Calculations on C15H9NO4S (P-1) with r2SCAN+rVV10 yield a C 2p PDOS per atom integrated over occupied states of 2.6, an occupied C 2p band center relative to the valence band maximum of -5.15 eV, a H 1s PDOS per atom integrated over occupied states of 0.6, an occupied H 1s band center relative to the valence band maximum of -6.26 eV, an O 2p PDOS per atom integrated over occupied states of 4.6 and an occupied O 2p band center relative to the valence band maximum of -4.10 eV.
Calculations on Sr3Rh7Si2 (R-3m) with r²SCAN yield a Rh 4d PDOS per atom integrated over occupied states of 8.5, a barycentre of the filled part of the Rh 4d band referenced to the Fermi energy of -2.30 eV, a Si 3p PDOS per atom integrated over occupied states of 2.6 and a barycentre of the filled part of the Si 3p band referenced to the Fermi energy of -4.28 eV.
Calculations on Zr3NiGe3 (C2/m) with r²SCAN yield a Ge 4p PDOS per atom integrated over occupied states of 3.0 and a barycentre of the filled part of the Ge 4p band referenced to the Fermi energy of -3.56 eV.
Calculations on LaNiGeSi (Cmcm) with r²SCAN yield a La 5d PDOS per atom integrated over occupied states of 2.3, a barycentre of the filled part of the La 5d band referenced to the Fermi energy of -2.79 eV, a La 4f PDOS per atom integrated over occupied states of 0.2, a barycentre of the filled part of the La 4f band referenced to the Fermi energy of -1.87 eV, a Ni 3d PDOS per atom integrated over occupied states of 8.9 and a barycentre of the filled part of the Ni 3d band referenced to the Fermi energy of -2.32 eV.
With r2SCAN+rVV10, we obtain for Sb16S3 (R-3m) a Sb 5s PDOS per atom integrated over occupied states of 1.8, a barycentre of the filled part of the Sb 5s band referenced to the Fermi energy of -9.38 eV, a Sb 5p PDOS per atom integrated over occupied states of 3.1, a barycentre of the filled part of the Sb 5p band referenced to the Fermi energy of -3.57 eV, a S 3p PDOS per atom integrated over occupied states of 4.6 and a barycentre of the filled part of the S 3p band referenced to the Fermi energy of -3.73 eV.
Calculations on Sc6Si2Bi (Immm) with r²SCAN yield a Bi 6p PDOS per atom integrated over occupied states of 3.9 and a barycentre of the filled part of the Bi 6p band referenced to the Fermi energy of -3.51 eV.
Calculations on YAu6Ga2 (C2/m) with r²SCAN yield a Ga 4p PDOS per atom integrated over occupied states of 2.4 and a barycentre of the filled part of the Ga 4p band referenced to the Fermi energy of -4.15 eV.
With r²SCAN, we obtain for Ti2Mo4Ge3C3 (C2/c) a Ge 4p PDOS per atom integrated over occupied states of 2.8, a barycentre of the filled part of the Ge 4p band referenced to the Fermi energy of -3.57 eV, a C 2p PDOS per atom integrated over occupied states of 3.2 and a barycentre of the filled part of the C 2p band referenced to the Fermi energy of -5.01 eV.